Simulation summary

Q: What does GGA-PBEsol give for a slab cut parallel to the (11-20) plane of LiInS<sub>2</sub> (about 8 Å thick (on the ordered crystal's own axes), with O for the outermost S)?
A: The mean distance to the closest neighbouring atom is 2.202 Å, the thickness between the outermost atoms is 6.662 Å and the separation between a replacement atom and the closest atom in the rest of the thin film is 1.829 Å.